gas-phase dissociative ionization e⁻ + MoMe2 → MoMe + CH3⁺ + 2 e⁻ / PBE0-D3(BJ)//ωB97X-D3(BJ) (remark: not checked against measurements) / reaction threshold energy from thermochemistry at 0 K: 12.28 eV
the gas-phase dissociative ionization e⁻ + Ta(CF3)F4 → Ta(CF3)F3⁺ (rearranged) + F + 2 e⁻ / PBE0-D3(BJ)//ωB97X-D3(BJ) (remark: not checked against measurements) / reaction threshold energy from thermochemistry at 0 K: 12.63 eV
dissociative electron ionisation of an isolated CoOF$_{2}$ molecule into CoOF⁺, atomic fluorine and 2 outgoing electrons / PBE0-D3(BJ)//ωB97X-D3(BJ) (remark: not checked against measurements; a ground state's spin is unsure) / reaction threshold energy from thermochemistry at 0 K: 13.90 eV
the gas-phase dissociative electron attachment e⁻ + VMe → V + CH3⁻ / ωB97M-V//ωB97X-D3(BJ) (remark: not checked against measurements; a ground state's spin is unsure) / reaction threshold energy from thermochemistry at 0 K: 2.17 eV